Calculated properties

Sb3Te4 (Cmmm) by hybrid DFT (HSE06) → electronic DOS in a window of about ±0.4 eV centered on the Fermi energy 0.328 states/eV per atom
calcium lanthanum selenide CaLaSe2 (No. 141), neutral Se vacancy (VSe), 32-atom cell by hybrid DFT (HSE06) → electronic DOS in a window of about ±0.4 eV centered on the Fermi energy 0.343 states/eV per atom
Mo-Pt-Ga compound Mo6PtGa (No. 200) by BEEF-vdW → electronic DOS in a window of about ±0.4 eV centered on the Fermi energy 0.738 states/eV per atom
BaYZn2Ge2 (P63/mmc), neutral Y vacancy, 36-atom cell by DFT (r2SCAN) → electronic DOS in a window of about ±0.4 eV centered on the Fermi energy 0.400 states/eV per atom
Mg-Cu-Ga compound Mg6CuGa2 (No. 189) by DFT-PBEsol → electronic DOS in a window of about ±0.4 eV centered on the Fermi energy 0.364 states/eV per atom
Ti16Ta4Al8C11Cl (R3m) by hybrid DFT (HSE06) → electronic DOS in a window of about ±0.4 eV centered on the Fermi energy 0.279 states/eV per atom
Pd-Al-Co compound Pd4Al7Co (No. 71), close pair by HSEsol → electronic DOS in a window of about ±0.4 eV centered on the Fermi energy 0.334 states/eV per atom, spin polarization around the Fermi energy -1.46 %, net magnetic moment of the simulation cell (spin only) 4.103 μ_B, maximum local spin moment 2.105 μ_B
Pt-Au-Ag compound PtAu4Ag (No. 36), neutral Ag vacancy (VAg), 36-atom cell by DFT (r2SCAN) → electronic DOS in a window of about ±0.4 eV centered on the Fermi energy 0.340 states/eV per atom
La3Y2Se6 (C2/m) by rVV10 (remark: doubtful: it relaxed to a cell whose proportions differ from the given one's by over 8%) → electronic DOS in a window of about ±0.4 eV centered on the Fermi energy 0.379 states/eV per atom
VMoIr6 (P-6m2), neutral V-on-Ir antisite (site 2 of 2), 24-atom cell by DFT-PBEsol → electronic DOS in a window of about ±0.4 eV centered on the Fermi energy 0.636 states/eV per atom
V3Te2 (I4/mmm), Se substituting for Te, 1 in 10 by vdW-DF-cx → electronic DOS in a window of about ±0.4 eV centered on the Fermi energy 0.735 states/eV per atom
Ta-Cu-Ga compound Ta4CuGa (No. 97), Co at the Cu position (CoCu), 1 in 4 by DFT (r2SCAN) → electronic DOS in a window of about ±0.4 eV centered on the Fermi energy 0.707 states/eV per atom
iridium tin selenide IrSnSe4 (No. 12), S at the Se position (SSe) (next to 1 Ir and 2 Sn), 1 in 24 by rVV10 → electronic DOS in a window of about ±0.4 eV centered on the Fermi energy 0.633 states/eV per atom
PtPd2Ag6 (C2/m), Au substituting for Ag (next to 8 Ag, 1 Pd and 3 Pt), 16.7% Au by hybrid DFT (HSE06) → electronic DOS in a window of about ±0.4 eV centered on the Fermi energy 0.223 states/eV per atom
O3-LiTiS2 by DFT (r2SCAN) → electronic DOS in a window of about ±0.4 eV centered on the Fermi energy 0.544 states/eV per atom
La-Fe-Ga compound LaFe2Ga9 (No. 191), neutral native Ga interstitial (Ga_i), 24-atom cell by TASK → electronic DOS in a window of about ±0.4 eV centered on the Fermi energy 0.255 states/eV per atom
Y5ZrSb6 (C2/m), neutral Y interstitial, 36-atom cell by AM05 → electronic DOS in a window of about ±0.4 eV centered on the Fermi energy 0.426 states/eV per atom
W-Mo-Al compound W2MoAl8 (No. 12), Hg at the Al position (HgAl) (next to 7 Al and 5 W), 1 in 24 by optPBE-vdW (remark: doubtful: the average over energy may be far from the value at the Fermi level itself, and can even change the other way) → electronic DOS in a window of about ±0.4 eV centered on the Fermi energy 0.234 states/eV per atom
Mn6Ga5 (P63/mmc), neutral Ga vacancy (next to 2 Ga and 6 Mn), 44-atom cell by DFT-PBEsol → electronic DOS in a window of about ±0.4 eV centered on the Fermi energy 0.765 states/eV per atom, spin polarization around the Fermi energy 16.63 %, maximum local spin moment 2.478 μ_B
ordered Ta0.5Nb0.5FeB (No. 38), Co at the Fe position (CoFe) (next to 1 B, 4 Fe, 1 Nb and 4 Ta), 1 in 10 by hybrid DFT (HSE06) → electronic DOS in a window of about ±0.4 eV centered on the Fermi energy 0.244 states/eV per atom, spin polarization around the Fermi energy -15.14 %, net magnetic moment of the simulation cell (spin only) 22.52 μ_B, maximum local spin moment 3.042 μ_B
scandium palladium silicide ScPdSi (No. 157), neutral native Sc interstitial (Sc_i), 27-atom cell by r2SCAN+SOC → electronic DOS in a window of about ±0.4 eV centered on the Fermi energy 0.413 states/eV per atom
Ga6N3P2As (No. 6), neutral Ga vacancy (VGa) (site 4 of 6), 24-atom cell by DFT (r2SCAN) → electronic DOS in a window of about ±0.4 eV centered on the Fermi energy 0.145 states/eV per atom
hafnium aluminum silicide Hf2AlSi2 (No. 71), neutral Si vacancy (VSi), 30-atom cell by DFT-PBEsol → electronic DOS in a window of about ±0.4 eV centered on the Fermi energy 0.362 states/eV per atom
A15 Cr3Ge, Pb at the Cr position (PbCr), 1 in 24 by DFT-PBEsol → electronic DOS in a window of about ±0.4 eV centered on the Fermi energy 0.850 states/eV per atom
Pd13Te3 (Fd-3m), Cl substituting for Te (site 2 of 2), 1 in 6 by hybrid DFT (HSE06) → electronic DOS in a window of about ±0.4 eV centered on the Fermi energy 0.404 states/eV per atom
Ti4AlCN2 (No. 194), P at the N position (PN), 8.33% P by hybrid DFT (HSE06) → electronic DOS in a window of about ±0.4 eV centered on the Fermi energy 0.294 states/eV per atom
L21 MnCo2Al, Cu at the Co position (CuCo), 25% Cu by WC → electronic DOS in a window of about ±0.4 eV centered on the Fermi energy 0.590 states/eV per atom, spin polarization around the Fermi energy 25.84 %, net magnetic moment of the simulation cell (spin only) 8.491 μ_B, maximum local spin moment 2.811 μ_B
CaPt3PdB (P6/mmm) by r2SCAN+SOC → electronic DOS in a window of about ±0.4 eV centered on the Fermi energy 0.410 states/eV per atom
B2 IrAl by DFT (r2SCAN) (remark: doubtful) → electronic DOS in a window of about ±0.4 eV centered on the Fermi energy 0.281 states/eV per atom
Ti4O5 (I4/m), Br substituting for O (4-fold site), 1 in 20 by r2SCAN+D3(BJ) → electronic DOS in a window of about ±0.4 eV centered on the Fermi energy 0.390 states/eV per atom
Y2In5Sn (Pbam), neutral O interstitial, 32-atom cell by r2SCAN+D3(BJ)-ATM → electronic DOS in a window of about ±0.4 eV centered on the Fermi energy 0.403 states/eV per atom
1T-VSe2 (P-3m1) by rVV10 → electronic DOS in a window of about ±0.4 eV centered on the Fermi energy 0.702 states/eV per atom, spin polarization around the Fermi energy 28.44 %, maximum local spin moment 0.842 μ_B